Calculated properties

| compound | symmetry | case | theory | result | lab value |
|---|---|---|---|---|---|
| AuRhTa | No. 107 | under biaxial strain of -1.2% in the (001) plane | DFT (PBEsol) | reflectance at 589 nm 47.64 %; refractive index at 589 nm 4.848; extinction coefficient at 589 nm 1.685; refractive index at 193 nm 1.593; extinction coefficient at 193 nm 2.363 | - |
| PtVSr2O6 | No. 225 | - | DFT (r2SCAN) | reflectance at 589 nm 36.28 %; refractive index at 589 nm 3.151; extinction coefficient at 589 nm 1.597; refractive index at 193 nm 1.613; extinction coefficient at 193 nm 0.984 | - |
| TiAl3-type Pd3In | I4/mmm | +3.6% shear strain between [100] and [001] | DFT (r2SCAN) | reflectance at 589 nm 62.66 %; refractive index at 589 nm 2.405; extinction coefficient at 589 nm 3.764; extinction coefficient at 193 nm 1.438 | - |
| MoSi2 | No. 62 | - | MS0 | reflectance at 589 nm 44.43 %; refractive index at 589 nm 4.825; extinction coefficient at 589 nm 0.893; refractive index at 193 nm 2.631; extinction coefficient at 193 nm 3.754 | MoSi2 (C11b, I4/mmm): refractive index = 4.734 (single crystal, at 590.4 nm, in the basal plane, ellipsometry) |